Computed values

## alpha-GaN, Fe-for-Ga substitution neighboring an In-for-Ga substitution (FeGa–InGa), charge +1, spin 2, about Cs symmetry, nucleus: Ga with 4 N at 1.94 to 1.98 Å, 3.17 Å from the atom with the most spin, mean of 2 alike
DD-PBE0 on HSE06 geometries results
remark: the isotropic part lacks core polarization
⁶⁹Ga isotropic hyperfine coupling: 14.0 MHz
anisotropic part (A∥ − a$_{iso}$)/2 of the ⁶⁹Ga hyperfine interaction: 1.07 MHz